DFT results

We ran HISS on an O vacancy near the interface of amorphous Al2O3 on monolayer MoS2 (z = 6.3 Å into a-Al2O3 (z = 0 at interface 2), bonding neighbors: 3 Al) (remark: one site in one model; one charge is only metastable; includes a wider rearrangement of the stack; not converged with the cell's size; a lower structure may be missing; the same calculation in HSE06 missed its lab check) and found that its +2/0 transition energy above the valence-band top of single-layer MoS2 is 3.59 eV.

When S replacing O near the interface of amorphous HfO2 on a single MoS2 layer (z = 5.5 Å into a-HfO2 (z = 0 at interface 2), bonding neighbors: 3 Hf) is calculated with r2SCAN+rVV10 (remark: one site in one model; a metastable level in HSE06; the same calculation in HSE06 missed its lab check), the +1/0 transition energy above the valence-band top of single-layer MoS2 is 0.96 eV.